Simulation summary

compound & system & method & remark & result \\
\hline
indium gallium oxide (amorphous, 1 In per 5 Ga) & O atom (bonded to 1 In and 2 Ga; 3.62 Å from the defect) at interstitial H (charge -1; as a hydroxyl; nearest metals Ga at 2.4 Å, Ga at 2.6 Å, Ga at 2.7 Å, Ga at 2.7 Å and Ga at 2.8 Å) & LAK on r2SCAN geometries & such values missed their lab check; a learned potential made the glass; metals trap two of the electrons, and in HSE06 such forms are almost never as stable as charge +1 & quadrupole coupling C_Q of ¹⁷O 6.07 MHz \\
amorphous mixed oxide of indium, gallium and zinc in the atomic proportions 2:1:3 & O atom (bonded to 2 In and 1 Ga at 1.83 to 2.13 Å), quenched sample no. 3, free of defects & HSE06 on r2SCAN geometries & such values missed their lab check; a learned potential made the glass & quadrupole coupling C_Q of ¹⁷O 5.80 MHz \\
gallium zinc oxide (amorphous, 1 Ga per 2 Zn) & O atom (bonded to 3 Ga; 3.73 Å from the defect) at interstitial H (charge +1; as a hydroxyl; nearest metals Ga at 2.5 Å, Zn at 2.5 Å, Zn at 2.8 Å, Ga at 3.0 Å and Zn at 3.3 Å) & r²SCAN & such values missed their lab check; a learned potential made the glass; includes a lasting rearrangement of the glass & quadrupole coupling C_Q of ¹⁷O 6.11 MHz; field-gradient asymmetry η 0.35 \\
amorphous mixed oxide of indium, gallium and zinc in the atomic proportions 1:3:2 & O atom (bonded to 3 Ga; 2.09 Å from the defect) at an O vacancy with one H 3.9 Å away (charge -1; as H on metal; the missing O was bonded to 1 Ga and 3 Zn; the metals nearest to the vacant site are Ga at 1.6 Å, Zn at 1.6 Å, Ga at 2.0 Å, Ga at 3.2 Å and Ga at 3.3 Å) & HSE06 on r2SCAN geometries & such values missed their lab check; a learned potential made the glass; it may ionize in a larger cell; metals trap two of the electrons, and in HSE06 such forms are almost never as stable as charge +1 & quadrupole coupling C_Q of ¹⁷O 5.24 MHz \\
indium gallium oxide (amorphous, 1 In per 2 Ga) & O atom (bonded to 3 Ga; 2.83 Å from the defect) at an O vacancy holding one H (charge +1; as H on metal; the missing O was bonded to 2 In and 2 Ga; nearest metals Ga at 1.9 Å, In at 2.1 Å, In at 2.3 Å, Ga at 2.5 Å and Ga at 3.7 Å) & HSE06 on r2SCAN geometries & such values missed their lab check; a learned potential made the glass; the structure isn't a minimum in HSE06 & quadrupole coupling C_Q of ¹⁷O 4.50 MHz \\
amorphous mixed oxide of indium, gallium and zinc in the atomic proportions 5:1:6 & O atom (bonded to 2 In and 1 Zn at 1.90 to 2.14 Å), quenched sample no. 5, free of defects & HSE06 on r2SCAN geometries & such values missed their lab check; a learned potential made the glass & quadrupole coupling C_Q of ¹⁷O 2.88 MHz \\
amorphous InGaZnO4 (cooled at 3 K/ps) & O atom (bonded to 2 Ga and 1 Zn; 2.94 Å from the defect) at an O vacancy holding one H (charge +1; as H on metal; the missing O was bonded to 1 In, 1 Ga and 1 Zn; nearest metals Zn at 1.8 Å, In at 2.0 Å, Ga at 2.5 Å, Ga at 3.3 Å and In at 3.7 Å) & HSE06 on r2SCAN geometries & such values missed their lab check; a learned potential made the glass & quadrupole coupling C_Q of ¹⁷O -4.90 MHz \\
indium zinc oxide (amorphous, 1 In per 1 Zn) & O atom (bonded to 2 In and 1 Zn; 3.98 Å from the defect) at an O vacancy with one H 2.2 Å away (charge -1; as H on metal; the missing O was bonded to 2 In and 1 Zn; the metals nearest to the vacant site are Zn at 1.7 Å, In at 1.7 Å, In at 1.9 Å, Zn at 3.1 Å and Zn at 3.5 Å) & r²SCAN & such values missed their lab check; a learned potential made the glass; it may ionize in a larger cell; metals trap two of the electrons, and in HSE06 such forms are almost never as stable as charge +1 & quadrupole coupling C_Q of ¹⁷O 5.13 MHz; field-gradient asymmetry η 0.33 \\